At the a calculation of effective masses (r²SCAN on HSE06's structure, without spin-orbit coupling) level, 4H-silicon carbide shows an energy separation between the CBM and the opposite-spin conduction band edge of 0.00 eV, an energy separation to the next conduction band at the CBM of 0.16 eV, a minimum splitting between the top two valence bands near the VBM of 0.00 eV, a mh* along the lightest direction of 1.26 m_0, a largest principal effective mass of holes of 1.29 m_0 and a depth of the highest opposite-spin valence state below the valence band maximum of 0.00 eV. In the lab, it shows a hole mass of 1 m_e (4H, 300 K). At the r²SCAN level, orthorhombic CeZr2N4 (space group Cmcm) shows a rigidity modulus of 111 GPa and an E of 281 GPa. At the r²SCANh level, orthorhombic indium vanadate shows a theoretical smallest direct gap of 4.55 eV, a crystallographic density Dx of 4.73 g/cm^3 and a ΔE vs. competing phases of -46 meV/atom. Measurements on InVO4 (phase not stated) find a density of 4.61 g/cm³ (crystalline phase). According to r²SCAN, rhombohedral Au3Ti8N6 (space group R-3m) (remark: with spin-orbit coupling) has a ΔE vs. competing phases of 32 meV/atom.